Simulation summary

a free-standing (011) film of 8 cation layers cut from polar orthorhombic (Pca21) ZrO2, polar axis c, with 2 H2O taken up on each face per 38 Å² cell by LDA on r2SCAN+rVV10 geometries (remark: the same calculation in r2SCAN+rVV10 missed its lab check; includes the effect of the field from its faces' net charge; it may have no barrier to the lower form; rough, as the bare film leaves this phase; only metastable) → E_ads per H2O on the clean slab (negative if exothermic) -1.439 eV
a free-standing (001) film of 4 cation layers cut from polar orthorhombic (Pca21) Hf0.5Zr0.5O2, polar axis c, Hf and Zr in alternate planes, with 2 H2O taken up on each face per 26 Å² cell, faces named by its polarization as cut by PBEsol on r2SCAN+rVV10 geometries (remark: the same calculation in r2SCAN+rVV10 missed its lab check; the film left that phase as it relaxed, and what it became depends on the search; rough, as the bare film leaves this phase) → E_ads per H2O on the clean slab (negative if exothermic) -1.390 eV
a free-standing (001) film of 4 cation layers cut from tetragonal (P42/nmc) HfO2, indexed on a 3.6 × 3.6 × 5.2 Å cell, with 2 H2O taken up on each face per 25 Å² cell by HSE06 on r2SCAN+rVV10 geometries (remark: the same calculation in r2SCAN+rVV10 missed its lab check; the film left that phase as it relaxed, and what it became depends on the search) → E_ads per H2O on the clean slab (negative if exothermic) -1.192 eV